According to PBEsol, orthorhombic Al4CuCo3 in Pmmm has a formation energy of -0.51 eV/atom.

According to HSE06, orthorhombic FeSr2O3H in Immm has a magnetic moment of 0.71 μB/atom.

According to SevenNet-0 (machine-learned potential), cubic Pt7Co in Fm-3m has a bulk modulus of 236 GPa.

At the SCAN level, YTaN2O in Fmmm (remark: doubtful) shows an electron effective mass of 0.42 m_e.